Calculated properties

Crystal	Space group	System	Method	Remark	Result
Pd diffusion along the coincidence interface of Cu(111) with Ru(0001)	-	matched at 13:12 surface cells, rotated by 16.1°, Ru strained by -2.7% and -2.7%	r2SCAN meta-GGA	this method missed its lab check; an idealized interface	activation energy including any defect formation (along [-101]) 1.66 eV; activation energy including any defect formation (along [1-21]) 1.66 eV; activation energy in the easiest direction minus the bulk's -0.41 eV; activation energy in the easiest direction minus the bulk's, plus the segregation energy -0.39 eV
gas-phase abstraction pathway from PtF6 + SiCl3 to PtF5 + SiCl3F	-	-	ωB97M-V//ωB97X-D3(BJ)	this method missed its lab check on transition metals' reaction enthalpies; strong spin-orbit coupling is left out	reaction enthalpy at 298 K -477.9 kJ/mol; Gibbs energy of reaction at 100 °C and 1 bar -482.7 kJ/mol; Gibbs energy of reaction at 200 °C and 1 bar -483.8 kJ/mol; Gibbs energy of reaction at 300 °C and 1 bar -484.8 kJ/mol; Gibbs energy of reaction at 400 °C and 1 bar -485.7 kJ/mol
reaction Hf(N(CH3)2)3(NH2)* → Hf(HN(CH3)2)(N(CH3)2)2(NH)* on Hf/N-terminated HfN(100)	-	-	optB88-vdW//rev-vdW-DF2	this method puts whole depositions too far uphill	reaction energy (each species adsorbed separately) 0.47 eV
isolated copper adatom on the (111) surface of nickel subjected to 1.5% tensile biaxial strain	-	-	transition-state theory on r2SCAN+rVV10 with RPBE's prefactor	not checked against measurements	rate per path of hopping in the easiest direction (25 °C) 4.7e+10 s⁻¹
RuAl	Pm-3m	Cu-O pair (Cu on Ru's site and interstitial O), CsCl type structure, 108-site supercell	RPBE on rescaled r2SCAN geometries	not checked against measurements; the interaction reaches far, so further shells and periodic images may matter	binding energy (of the most stable configuration found, positive if they attract) 0.135 eV
amorphous InGaZnO4	-	O atom (bonded to 1 In, 1 Ga and 1 Zn; 2.52 Å from the defect) at an O vacancy holding one H (charge -1; as H on metal; the missing O was bonded to 2 Ga and 1 Zn; nearest metals Ga at 1.4 Å, Zn at 1.9 Å, Ga at 2.3 Å, Ga at 3.0 Å and Zn at 3.4 Å)	LAK on r2SCAN geometries	such values missed their lab check; a learned potential made the glass; it may ionize in a larger cell; metals trap two of the electrons, and in HSE06 such forms are almost never as stable as charge +1	quadrupole coupling C_Q of ¹⁷O 4.22 MHz
the reaction MoH2Cp2* → MoHCp2* + H* on Si-terminated tetragonal MoSi2(112) precovered with 4.8 CH3 per nm²	-	1.65 nm² cell	rev-vdW-DF2	the surface itself rearranges; the layer rearranges into a higher form than its reference, and a lower one may exist	Mo-H distance in the transition state (breaking bond) 2.13 Å; magnitude of the transition state's imaginary frequency (rigid slab) 910 cm-1; net Bader charge on the adsorbate in the transition state -0.06 e; zero-point correction to the forward barrier -0.08 eV
bilayer GaSe-structure Ga2SSe in AbbA CbbC stacking with Se faces meeting at the interface (S-Ga-Ga-Se below, Se-Ga-Ga-S above)	-	atomic planes listed from the bottom, A/B/C for anions and a/b/c for cations	r2SCAN+rVV10	not checked against measurements	energy relative to AbbA BaaB stacking 5.11 meV per unit cell; interlayer spacing between the facing atomic planes 3.347 Å; interlayer shear mode of rigid layers 12.8 cm-1; interlayer breathing mode of rigid layers 25.3 cm-1
O transport along the Σ7 symmetric tilt grain boundary of fcc Ir (boundary plane (321), tilt axis [-111])	-	-	RPBE	the same calculation in r2SCAN missed its lab check	energy of the substitutional O above the most stable state of O there 0.00 eV; energy of the interstitial O above the most stable state of O there 0.29 eV
reaction MoCp2Cl2* → Mo(cyclo[CCHCHCHCH])CpCl2* + H* on Mo(110) precovered with 24.0 B per nm²	-	supercell area of 1.75 nm²	optB88-vdW//rev-vdW-DF2	the same calculation in rev-vdW-DF2 missed its lab check on clean surfaces' barriers; the barrier may be too high, as the path starts above the reactants' lowest state; the search may have missed a lower arrangement of the layer; further bonds break past the saddle	activation barrier from the adsorbed reactant 1.50 eV; energy of the transition state relative to the gas-phase reactant -0.63 eV
reaction AlH3(N(CH3)3)* → AlH3* + N(CH3)3* on Al-terminated Al3Ta(110) precovered with 17.9 Ta per nm²	-	supercell area of 1.4 nm²	harmonic transition-state theory on rev-vdW-DF2	this method missed its lab check on clean surfaces' barriers; a bond is so stretched that an adsorbate may be little more than its pieces; an adsorbed state may be short-lived; it may split as it lands; may be too fast, as any rise to the separated fragments isn't counted; further bonds break past the saddle	log10 of the forward rate constant in s⁻¹ (200 °C) 4.3; log10 of the forward rate constant in s⁻¹ (300 °C) 5.9; log10 of the forward rate constant in s⁻¹ (400 °C) 7.0
hydroxylated monoclinic HfO2(-111) slab carrying 2.3 bridging and 2.3 terminal OH groups per square nanometer	-	band of the O-H stretch of hydrogen-bonded OH bonded to two Hf (one mode per cell) at the reacting site before the step O-H* + RuCp2 → O-Ru(C5H5)* + CpH, 1.3 nm² surface cell	r2SCAN+rVV10	not checked against measurements	infrared intensity (per cell, field normal to the surface) 35 km/mol